Within PBEsol on HSE06 geometries, a defect pair of hydrogen at an interstitial site and indium at the tin position in rutile SnO₂ (charge +1, spin 1/2, about C1 symmetry, nucleus: Sn with 6 O at 2.05 to 2.08 Å, 4.8 Å from the atom with the most spin) (remark: the isotropic part lacks core polarization) is found to have a Fermi contact term of the ¹¹⁹Sn hyperfine interaction of 22.6 MHz and an anisotropic part (A∥ − a)/2 of the ¹¹⁹Sn hyperfine interaction of -0.14 MHz.